We ran PBEsol+SOC on the (101̄0) facet of Al₃FeTi₂ (space group #194) (4.4-Å-thick slab) and found that its surface energy is 1.8 J/m2.
When the (100) facet of Zn₂MgTe₃ (space group #119) (4.4-Å-thick slab) is calculated with hybrid DFT (HSE06), the surface energy is 0.2 J/m2.
When the (001) facet of Bi₂RuNaO₆ (space group #14) (16.0-Å-thick slab) is calculated with DFT (r2SCAN) (remark: not the ground state), the surface energy is 0.8 J/m2.
We ran SevenNet-l3i5 (machine-learned potential) on the (001) facet of Cu₂Mg₂Ca (space group #12) (10.0-Å-thick slab) and found that its surface energy is 0.7 J/m2.